Calculated properties

| Crystal | Space group | System | Functional | Computed energy gap [eV] | experimental value |
|---|---|---|---|---|---|
| CsRb₂MnO₄ | I4̄, no. 82 | - | DFT (PBEsol) | 1.14 | - |
| TiMo₂ | P6₃/mmc, no. 194 | - | r2SCAN+rVV10 | 0.00 | - |
| Ga4AlB3Sb8 | Pmm2 | - | TASK | 0.18 | - |
| chalcopyrite zinc silicon arsenide | I4̄2d, no. 122 | [001] axis strained uniaxially by +2.4% | DFT (PBEsol) | 1.07 | unstrained ZnSiAs2 (chalcopyrite, I-42d): band gap = 1.7 eV (300 K, direct) |
| CsKMgPb | Ama2, no. 40 | - | hybrid DFT (HSE06) | 0.19 | - |
| C₅H₈NO₃PS | P2₁/c, no. 14 | at p = 3 GPa | DD-r2SCANH | 5.25 | - |
| NiPtCuAl3 | Pmm2 | at 2.5 GPa | AM05 | 0.00 | - |
| ε-nickel nitride | - | (101̄0) plane strained biaxially by +2% | HISS | 0.00 | - |
| Zr2Sn3S4Se6 | P3m1 | - | rSCAN | 0.60 | - |
| C₇H₁₀Se₅ | P1, no. 1 | - | GW (G0W0@r2SCAN) | 3.32 | - |
| C6H15N3O7 | P21 | at 3 GPa | DFT (LDA) | 3.61 | - |
| GaSc3N3As | P3m1 | - | DFT (r2SCAN) | 0.00 | - |